DFT results

We ran DFT (r2SCAN) on Cu3TiS4 in P-43m and found that its nearest neighbours (Cu–S) is 2.28 Å and its nearest neighbours (Ti–S) is 2.29 Å. When Fr2Zn3I8 in Cm is calculated with r2SCAN+rVV10, the nearest neighbours (Zn–I) is 2.53 Å and the nearest neighbours (Fr–I) is 4.02 Å. When Fe2Ni9Zn in P4/mmm is calculated with DFT (r2SCAN), the nearest neighbours (Fe–Ni) is 2.45 Å, the nearest neighbours (Ni–Ni) is 2.47 Å and the nearest neighbours (Ni–Zn) is 2.49 Å. When Ru4AlGe3 in P4/mmm is calculated with DFT (r2SCAN), the nearest neighbours (Ru–Ge) is 2.54 Å and the nearest neighbours (Ru–Al) is 2.62 Å. When Ti2Pt9Sn in P4/mmm is calculated with DFT (r2SCAN), the nearest neighbours (Ti–Pt) is 2.73 Å, the nearest neighbours (Pt–Pt) is 2.75 Å and the nearest neighbours (Pt–Sn) is 2.79 Å. We ran DFT (r2SCAN) on WMnRuAl in F-43m and found that its nearest neighbours (Mn–Al) is 2.59 Å, its nearest neighbours (Ru–Al) is 2.59 Å and its nearest neighbours (W–Mn) is 2.59 Å. When Na3Bi2SbS6 in C2/m is calculated with DFT (r2SCAN), the nearest neighbours (Sb–S) is 2.78 Å, the nearest neighbours (Bi–S) is 2.81 Å and the nearest neighbours (Na–S) is 2.90 Å. When Ce(HSO4)3 in P6_3 is calculated with r2SCAN+U, the nearest neighbours (H–O) is 0.98 Å, the nearest neighbours (S–O) is 1.45 Å and the nearest neighbours (Ce–O) is 2.46 Å. We ran DFT (r2SCAN) on Cu3Au-type HfPt3 and found that its nearest neighbours (Hf–Pt) is 2.83 Å. We ran DFT (r2SCAN) on TiCu5In2 in P4/mmm and found that its nearest neighbours (Cu–Cu) is 2.64 Å, its nearest neighbours (Cu–In) is 2.64 Å and its nearest neighbours (Ti–Cu) is 2.68 Å. When Y2GaS in R-3m is calculated with DFT (r2SCAN), the nearest neighbours (Y–S) is 2.80 Å and the nearest neighbours (Y–Ga) is 2.94 Å. When CeSi in Pnma is calculated with DFT (r2SCAN), the nearest neighbours (Si–Si) is 2.47 Å and the nearest neighbours (Ce–Si) is 3.09 Å.